Computed values

* amorphous indium-zinc oxide (1:5 In:Zn), Zn atom (bonded to 4 O; to 5 O without the defect; 2.47 Å from the defect) at interstitial H (charge -1; as a hydroxyl; nearest metals Zn at 2.3 Å, Zn at 2.3 Å, Zn at 2.5 Å, Zn at 2.5 Å and In at 2.6 Å): LAK on r²SCAN geometries (remark: such values missed their lab check; a learned potential made the glass; it may ionize in a larger cell; metals trap two of the electrons, and in HSE06 such forms are almost never as stable as charge +1) C_Q(⁶⁷Zn) -25.1 MHz